DFT results

Q: What does r²SCAN give for Cr1 Mn2 S3 (Ibam, #72)?
A: The energy lowering from the most stable collinear to a spiral spin structure is 1.9 meV per magnetic atom, the spin-spiral twist rate q is 337 ° per nm, the spin-spiral wavelength λ is 11 angstrom and the angular deviation δθ from collinearity for the nearest twisted spin pair in the magnetic spiral is 15 °.

Q: What does r2SCAN+U give for Cu4 Fe1 Lu4 Mn3 O20 Sc4 (Pm, #6)?
A: The energy lowering from the most stable collinear to a spiral spin structure is 2.4 meV per magnetic atom and the angular deviation δθ from collinearity for the nearest twisted spin pair in the magnetic spiral is 82 °.

Task: estimate the r²SCAN result for Co1 Mn1 Ru6 (Pmm2, #25).
Answer: energy lowering from the most stable collinear to a spiral spin structure 0.0 meV per magnetic atom, spin-spiral twist rate q 0 ° per nm and angular deviation δθ from collinearity for the nearest twisted spin pair in the magnetic spiral 0.00 °

Task: estimate the r2SCAN+U result for Mg4 Mo2 O9 (C2/c, #15).
Answer: energy lowering from the most stable collinear to a spiral spin structure 0.0 meV per magnetic atom, angular deviation δθ from collinearity for the nearest twisted spin pair in the magnetic spiral 0.00 ° and spin-spiral twist rate q 0 ° per nm

Q: What does r²SCAN give for Co1 Ge2 Mn1 Ni2 (P$\bar{3}$m1, #164)?
A: The energy lowering from the most stable collinear to a spiral spin structure is 0.0 meV per magnetic atom, the spin-spiral twist rate q is 0 ° per nm and the angular deviation δθ from collinearity for the nearest twisted spin pair in the magnetic spiral is 0.00 °.

Task: estimate the r²SCAN result for Mn2Ir5AlB2 (P4/mbm).
Answer: energy lowering from the most stable collinear to a spiral spin structure 0.0 meV per magnetic atom, spin-spiral twist rate q 0 ° per nm and angular deviation δθ from collinearity for the nearest twisted spin pair in the magnetic spiral 0.00 °

Task: estimate the r2SCAN+U result for Cr1 Cs1 Fe1 O9 P1 Tl1 V1 (C2/m, #12).
Answer: energy lowering from the most stable collinear to a spiral spin structure 0.7 meV per magnetic atom, spin-spiral twist rate q 298 ° per nm, spin-spiral wavelength λ 12 angstrom and angular deviation δθ from collinearity for the nearest twisted spin pair in the magnetic spiral 86 °

Q: What does r2SCAN+U give for SrLaFe3O7 (P21)?
A: The energy lowering from the most stable collinear to a spiral spin structure is 9.5 meV per magnetic atom and the angular deviation δθ from collinearity for the nearest twisted spin pair in the magnetic spiral is 43 °.

Q: What does r2SCAN+U give for Fe1 In1 O3 (P6$_{3}$/mmc, #194)?
A: The energy lowering from the most stable collinear to a spiral spin structure is 12.1 meV per magnetic atom, the spin-spiral twist rate q is 721 ° per nm, the spin-spiral wavelength λ is 5 angstrom and the angular deviation δθ from collinearity for the nearest twisted spin pair in the magnetic spiral is 60 °.

Task: estimate the r2SCAN+U result for Ni4Nb2O9 (Pbcn).
Answer: energy lowering from the most stable collinear to a spiral spin structure 0.0 meV per magnetic atom, proportion of the spin-twist energy penalty cancelled by competing interactions 5 %, angular deviation δθ from collinearity for the nearest twisted spin pair in the magnetic spiral 0.00 ° and spin-spiral twist rate q 0 ° per nm

Task: estimate the r²SCAN result for nickel germanate (Fd$\bar{3}$m, #227).
Answer: energy lowering from the most stable collinear to a spiral spin structure 1.1 meV per magnetic atom, spin-spiral twist rate q 351 ° per nm, spin-spiral wavelength λ 10 angstrom and angular deviation δθ from collinearity for the nearest twisted spin pair in the magnetic spiral 72 °

Task: estimate the r²SCAN result for Co1 Mn1 Si2 Y1 (P4/nmm, #129).
Answer: energy lowering from the most stable collinear to a spiral spin structure 0.0 meV per magnetic atom, spin-spiral twist rate q 0 ° per nm, angular deviation δθ from collinearity for the nearest twisted spin pair in the magnetic spiral 0.00 ° and proportion of the spin-twist energy penalty cancelled by competing interactions 50 %

Task: estimate the r2SCAN+U result for Cu2 O5 W1 (C2/m, #12).
Answer: energy lowering from the most stable collinear to a spiral spin structure 0.0 meV per magnetic atom, spin-spiral twist rate q 0 ° per nm, angular deviation δθ from collinearity for the nearest twisted spin pair in the magnetic spiral 0.00 ° and proportion of the spin-twist energy penalty cancelled by competing interactions 0.00 %

Task: estimate the r2SCAN+U result for vanadium dioxide(M1) (P2$_{1}$/c, #14).
Answer: energy lowering from the most stable collinear to a spiral spin structure 0.0 meV per magnetic atom, proportion of the spin-twist energy penalty cancelled by competing interactions 10 %, angular deviation δθ from collinearity for the nearest twisted spin pair in the magnetic spiral 0.00 ° and spin-spiral twist rate q 0 ° per nm

Task: estimate the r²SCAN result for Co2 Fe1 Mn1 Si4 Y2 (P$\bar{4}$m2, #115).
Answer: energy lowering from the most stable collinear to a spiral spin structure 0.0 meV per magnetic atom, spin-spiral twist rate q 0 ° per nm and angular deviation δθ from collinearity for the nearest twisted spin pair in the magnetic spiral 0.00 °

Task: estimate the r²SCAN result for MnCo4Ir2B5 (P-3m1).
Answer: energy lowering from the most stable collinear to a spiral spin structure 0.0 meV per magnetic atom, spin-spiral twist rate q 0 ° per nm and angular deviation δθ from collinearity for the nearest twisted spin pair in the magnetic spiral 0.00 °

Task: estimate the r²SCAN result for Ni2In-type MnNiGa.
Answer: energy lowering from the most stable collinear to a spiral spin structure 0.0 meV per magnetic atom, spin-spiral twist rate q 0 ° per nm, angular deviation δθ from collinearity for the nearest twisted spin pair in the magnetic spiral 0.00 ° and proportion of the spin-twist energy penalty cancelled by competing interactions 35 %

Task: estimate the r2SCAN+U result for O9 Sr3 Tc1 Ti2 (P$\bar{3}$m1, #164).
Answer: energy lowering from the most stable collinear to a spiral spin structure 7.7 meV per magnetic atom, spin-spiral twist rate q 432 ° per nm, spin-spiral wavelength λ 8 angstrom and angular deviation δθ from collinearity for the nearest twisted spin pair in the magnetic spiral 60 °

Task: estimate the r2SCAN+U result for Ba3LaMo3O12 (R3c).
Answer: energy lowering from the most stable collinear to a spiral spin structure 0.0 meV per magnetic atom, angular deviation δθ from collinearity for the nearest twisted spin pair in the magnetic spiral 0.00 ° and spin-spiral twist rate q 0 ° per nm

Q: What does r2SCAN+U give for Mn3 O4 Zn1 (Pmm2, #25)?
A: The energy lowering from the most stable collinear to a spiral spin structure is 2.8 meV per magnetic atom, the spin-spiral twist rate q is 328 ° per nm, the spin-spiral wavelength λ is 11 angstrom and the angular deviation δθ from collinearity for the nearest twisted spin pair in the magnetic spiral is 73 °.

Task: estimate the r2SCAN+U+rVV10 result for CuFeRh2O5 (P-6m2).
Answer: energy lowering from the most stable collinear to a spiral spin structure 18.6 meV per magnetic atom, spin-spiral twist rate q 773 ° per nm, spin-spiral wavelength λ 5 angstrom and angular deviation δθ from collinearity for the nearest twisted spin pair in the magnetic spiral 60 °

Q: What does r²SCAN give for Fe3 Ga1 Ta2 (R$\bar{3}$m, #166)?
A: The energy lowering from the most stable collinear to a spiral spin structure is 0.0 meV per magnetic atom, the spin-spiral twist rate q is 0 ° per nm, the angular deviation δθ from collinearity for the nearest twisted spin pair in the magnetic spiral is 0.00 ° and the proportion of the spin-twist energy penalty cancelled by competing interactions is 25 %.

Q: What does r²SCAN give for Li1 Mn1 Pb4 S11 Ta5 (R3m, #160)?
A: The energy lowering from the most stable collinear to a spiral spin structure is 35.4 meV per magnetic atom, the spin-spiral twist rate q is 355 ° per nm, the spin-spiral wavelength λ is 10 angstrom and the angular deviation δθ from collinearity for the nearest twisted spin pair in the magnetic spiral is 60 °.

Q: What does r²SCAN give for Br8 Gd4 H3 Li1 (Pm, #6)?
A: The energy lowering from the most stable collinear to a spiral spin structure is 1.1 meV per magnetic atom, the spin-spiral twist rate q is 265 ° per nm, the spin-spiral wavelength λ is 14 angstrom and the angular deviation δθ from collinearity for the nearest twisted spin pair in the magnetic spiral is 78 °.

Q: What does r²SCAN give for Fe3 Si2 Y1 (P6/mmm, #191)?
A: The energy lowering from the most stable collinear to a spiral spin structure is 0.0 meV per magnetic atom, the spin-spiral twist rate q is 0 ° per nm, the angular deviation δθ from collinearity for the nearest twisted spin pair in the magnetic spiral is 0.00 ° and the proportion of the spin-twist energy penalty cancelled by competing interactions is 5 %.

Q: What does r2SCAN+U give for Mg4 O9 W2 (C2/c, #15)?
A: The energy lowering from the most stable collinear to a spiral spin structure is 0.0 meV per magnetic atom, the angular deviation δθ from collinearity for the nearest twisted spin pair in the magnetic spiral is 0.00 ° and the spin-spiral twist rate q is 0 ° per nm.

Task: estimate the r²SCAN result for Ca3IrO6 (R-3).
Answer: energy lowering from the most stable collinear to a spiral spin structure 0.0 meV per magnetic atom, proportion of the spin-twist energy penalty cancelled by competing interactions 65 %, angular deviation δθ from collinearity for the nearest twisted spin pair in the magnetic spiral 0.00 ° and spin-spiral twist rate q 0 ° per nm

Q: What does r²SCAN give for LiMnP (Pnma)?
A: The energy lowering from the most stable collinear to a spiral spin structure is 1.8 meV per magnetic atom, the spin-spiral twist rate q is 139 ° per nm, the spin-spiral wavelength λ is 26 angstrom and the angular deviation δθ from collinearity for the nearest twisted spin pair in the magnetic spiral is 15 °.

Q: What does r2SCAN+U give for Cd1 Mn3 O8 Ti2 (C222$_{1}$, #20)?
A: The energy lowering from the most stable collinear to a spiral spin structure is 0.0 meV per magnetic atom, the angular deviation δθ from collinearity for the nearest twisted spin pair in the magnetic spiral is 0.00 ° and the spin-spiral twist rate q is 0 ° per nm.

Task: estimate the r2SCAN+U result for Li2 O2 V1 (P$\bar{3}$m1, #164).
Answer: energy lowering from the most stable collinear to a spiral spin structure 8.7 meV per magnetic atom, spin-spiral twist rate q 845 ° per nm, spin-spiral wavelength λ 4 angstrom and angular deviation δθ from collinearity for the nearest twisted spin pair in the magnetic spiral 60 °

Task: estimate the r²SCAN result for Mn1 Pt2 (I4$_{1}$/amd, #141).
Answer: energy lowering from the most stable collinear to a spiral spin structure 0.0 meV per magnetic atom, angular deviation δθ from collinearity for the nearest twisted spin pair in the magnetic spiral 0.00 ° and spin-spiral twist rate q 0 ° per nm

Q: What does r2SCAN+U give for O5 Sc1 Ti2 (Cc, #9)?
A: The energy lowering from the most stable collinear to a spiral spin structure is 0.0 meV per magnetic atom, the proportion of the spin-twist energy penalty cancelled by competing interactions is 0.00 %, the angular deviation δθ from collinearity for the nearest twisted spin pair in the magnetic spiral is 0.00 ° and the spin-spiral twist rate q is 0 ° per nm.